{"compound": "tetragonal InGa2BSb4", "space_group": "P-4m2, no. 115", "method": "N12-SX", "calculated smallest direct gap [eV]": 0.327}
{"compound": "AlB2-type HfB2", "space_group": "P6/mmm, no. 191", "system": "uniaxial [0001] strain of +3%", "method": "TPSS", "mean density of states in a window of roughly ±0.2 eV centred on EF [states/eV per atom]": 0.100, "strain energy [meV/atom]": 11.13, "uniaxial tensile stress (negative in compression) [GPa]": 11.96}
{"compound": "tetragonal Ti2Ir2Co2ZnAl", "space_group": "P-4m2, no. 115", "method": "PBEsol+SOC", "mean density of states in a window of roughly ±0.2 eV centred on EF [states/eV per atom]": 0.415, "largest local magnetic moment (spin contribution) [μB]": 0.586, "maximum magnitude of the site-projected orbital moment [μB]": 0.008}
{"compound": "Ba2Sc2O5", "space_group": "P4/mmm", "method": "GGA-PBEsol", "remark": "doubtful", "hole effective mass (harmonic mean over directions) [m_e]": 1.146}
{"compound": "CdGePAs", "space_group": "Pc", "method": "r²SCAN", "mean atomic volume [Å³ per atom]": 23.8}
{"compound": "Sn2Te3", "space_group": "P1", "system": "+1% biaxial strain in the (001) plane", "method": "GGA-PBEsol", "strain energy [meV/atom]": 1.005, "average of the two in-plane principal stresses (tension taken as positive) [GPa]": 0.530}
{"compound": "monoclinic Fe9Al2Ga", "space_group": "C2/m, no. 12", "system": "ordered variant in C2/m", "method": "GGA-PBEsol", "mass per unit volume [g cm⁻³]": 7.633, "average nearest-neighbour interatomic distance [Å]": 2.447, "unit-cell parameter a [Å]": 6.932, "lattice parameter b [Å]": 12.02, "cell parameter along the c axis [Å]": 6.933, "interaxial angle β in the conventional cell [deg]": 109.4}
{"compound": "orthorhombic Ca2MgCu2", "space_group": "Immm, no. 71", "method": "DFT-LDA", "remark": "doubtful: it includes the strain energy of another functional's geometry", "ΔHf [eV/atom]": -0.11}
{"compound": "trigonal Pt2AgCuAl6", "space_group": "P3m1, no. 156", "method": "r²SCAN", "mean atomic volume [Å³ per atom]": 16.0}
{"compound": "rhombohedral WTa2VC3", "space_group": "R3m, no. 160", "method": "optB88-vdW", "remark": "doubtful: it includes the strain energy of another functional's geometry", "ΔHf [eV/atom]": -0.49}
{"compound": "monoclinic ScGaCl6", "space_group": "C2, no. 5", "method": "evGW@r2SCAN", "strong-absorption onset (α = 10 μm⁻¹) [eV]": 7.579, "R(589 nm) [%]": 7.049, "refractive index n (λ = 589 nm)": 1.723, "extinction coefficient at 589 nm": 0.000, "refractive index n (λ = 193 nm)": 1.953, "extinction coefficient at 193 nm": 0.000}
{"compound": "orthorhombic BaAgPbGa2", "space_group": "Imm2, no. 44", "method": "SevenNet-l3i5 (machine-learned potential)", "mean atomic volume [Å³ per atom]": 26.6}